| formula | case | functional | remark | point-charge polarization with formal ionic charges [μC cm⁻²] |
|---|---|---|---|---|
| Ruddlesden-Popper phase Sr5Ti4O13 with 1 Pb substituted for Sr in a cell of 2 formula units | stress-free, space group P1, the ideal Ruddlesden-Popper cell's axes a ≤ b | DFT-PBEsol | not checked against measurements; the cell is polar, so this may be a frozen ferroelectric's response; includes local shifts around the defects | 3.9 |
| perovskite NaTaO3 | (001) film at +2% biaxial strain, space group Cm, pseudocubic axes a ≤ b | DFT-PBEsol | not checked against measurements; the cell is polar, so this may be a frozen ferroelectric's response; the soft mode is very sensitive to the pseudopotentials | 14.2 |
| perovskite-type KTaO3 | (110) film at +2% biaxial strain, space group Cmm2, pseudocubic axes a ≤ b | r2SCAN+rVV10 | not checked against measurements; the cell is polar, so this may be a frozen ferroelectric's response; the soft mode is very sensitive to the pseudopotentials | 14.6 |
| perovskite-phase BaTiO3 with Sr occupying 4 of the Ba sites and Zr occupying 4 of the Ti sites in 8 formula units | one quasi-random cell, stress-free, space group P1, pseudocubic axes a ≤ b ≤ c | DFT-PBEsol | not checked against measurements; the cell is polar, so this may be a frozen ferroelectric's response; includes local shifts around the defects | 14.4 |
| oxygen-deficient Sc-doped rutile TiO2 (2 Ti-site Sc and 1 O vacancy in 8 f.u.) | lowest arrangement found, (101) film clamped to the lattice of RuO2, space group P1, the ideal rutile cell's axes | DFT (LDA) | not checked against measurements; the film keeps a shear from its dopants' order; undoped rutile TiO2 comes out much too soft; includes local shifts around the defects | 6.1 |
| perovskite SrTiO3 with 6 Pb for Sr in 8 formula units | one quasi-random cell, stress-free, space group P4mm, pseudocubic axes a ≤ b ≤ c | r2SCAN+rVV10 | not checked against measurements; the cell is polar, so this may be a frozen ferroelectric's response; omits the quantum motion that keeps real SrTiO3 non-polar; includes local shifts around the defects | 47.3 |
| perovskite-type SrTiO3 in which lead replaces 4 of the strontium atoms in 8 formula units | one quasi-random cell, stress-free, space group P42mc, pseudocubic axes a ≤ b ≤ c | DFT (LDA) | not checked against measurements; the cell is polar, so this may be a frozen ferroelectric's response; omits the quantum motion that keeps real SrTiO3 non-polar; includes local shifts around the defects | 30.8 |
| perovskite BaTiO3 with 1 Na for Ba and 1 F for O in 8 formula units | lowest arrangement found, stress-free, space group P1, pseudocubic axes a ≤ b ≤ c | r2SCAN+rVV10 | not checked against measurements; functionals give different space groups; the cell is polar, so this may be a frozen ferroelectric's response; includes local shifts around the defects | 21.4 |
| anatase TiO2 with 1 Y for Ti and 1 interstitial Li in 16 formula units | lowest arrangement found, stress-free, space group P1, the ideal anatase cell's axes a ≤ b | DFT-PBEsol | not checked against measurements; the cell is polar, so this may be a frozen ferroelectric's response; includes local shifts around the defects | 2.8 |
| anatase-type TiO2 with Ti-site co-doping by 3 V and 1 Li per 16 formula units | lowest arrangement found, stress-free, space group P1, the ideal anatase cell's axes a ≤ b | DFT (LDA) | not checked against measurements; the cell is polar, so this may be a frozen ferroelectric's response; includes local shifts around the defects | 8.1 |
| SrO:Mg (rock salt, 2 Mg_Sr in 16 f.u.) | one quasi-random cell, stress-free, space group Cm, pseudocubic axes a ≤ b ≤ c | DFT-PBEsol | not checked against measurements; the cell is polar, so this may be a frozen ferroelectric's response; includes local shifts around the defects | 9.6 |
| 8-formula-unit perovskite CaTiO3 cell containing 1 In and 1 Ta in place of Ti atoms | lowest arrangement found, stress-free, space group P1, pseudocubic axes a ≤ b ≤ c | r2SCAN+rVV10 | not checked against measurements; the cell is polar, so this may be a frozen ferroelectric's response; includes local shifts around the defects | 8.8 |